DFT results

[r²SCAN] trigonal AlSrGeF (P3m1): magnetic moment = 0.00 μB/atom
[r²SCAN] tetragonal Pt₈Ti (I4/mmm): rigidity modulus = 91 GPa, Young's modulus (Y) = 245 GPa
[r²SCAN] hexagonal Rh₆ScSiP₃ (P-6): magnetic moment = 0.00 μB/atom
[r²SCAN] ZrSnTe4 (P2/m): V/N = 34.1 Å³ per atom
[r2SCAN+rVV10] tetragonal Cd₈Te₇S (P-42m): theoretical density = 5.66 g/cm3, signed distance to the hull of all other phases (positive above) = 12 meV/atom, cohesive energy = 2.48 eV atom⁻¹
[G0W0 with spin-orbit coupling] Ruddlesden–Popper Ti₂Sr₃O₇ (I4/mmm): calculated Eg = 3.89 eV; vs experimental value: band gap 3.2 eV (layered perovskite)
[HSE06+D3] rhombohedral ZrI₂ (R3m): calculated Eg = 0.86 eV; vs experimental value: ZrI2 (α (β-MoTe2 type), P21/m): band gap 0.1 eV (approximate, electrical)
[r²SCAN] hexagonal AlNb₃ (P6₃/mmc): theoretical density = 7.21 g/cm3, signed distance to the hull of all other phases (positive above) = 170 meV/atom, cohesive energy = 5.81 eV atom⁻¹, density of states at the Fermi energy = 1.29 per eV per atom; vs experimental value: AlNb3 (Pm-3n): density 7.272 g/cm³ (X-ray)
[r²SCAN] trigonal Pd₁₂Pr₂As₇ (P-3): theoretical density = 9.57 g/cm3, signed distance to the hull of all other phases (positive above) = -6 meV/atom, density of states at the Fermi energy = 0.46 per eV per atom
[r²SCAN] rhombohedral Pd₃S₂ (R32): V/N = 17.2 Å³ per atom
[r²SCAN] orthorhombic In₂NiY (021) (Cmcm), NSP calculation: surface energy = 1.16 J/m^2
[r²SCAN] monoclinic Hf₅N₂ (C2/c): E_f = -1.16 eV atom⁻¹
[r2SCAN+rVV10] trigonal Zn₅Te₄S (10-10) (P3m1): surface energy = 0.36 J/m^2
[r²SCAN] cubic AuAg₃Te₂ (111) (I4₁32): surface energy = 0.34 J/m^2
[Boltzmann equation in PET-OMat, on a structure that the potential relaxed and DFT didn't] triclinic CoAgF₆ (P-1), temperature: 300: average phonon linewidth-to-frequency ratio at 300 K from the Boltzmann transport equation with a machine-learned interatomic potential = 4.33 %, wave-like tunneling fraction of κL at 300 K from the Boltzmann transport equation with a machine learning potential = 9.30 %, proportion of heat-carrying phonon scattering due to 4-phonon interactions at 300 K (Peierls-Boltzmann equation, machine-learning force field) = 14.7 %, κ-weighted median phonon MFP (MLIP, BTE, 300 K) = 12.6 nm
[r²SCAN] hexagonal OsB (P-6m2): V/N = 10.3 Å³ per atom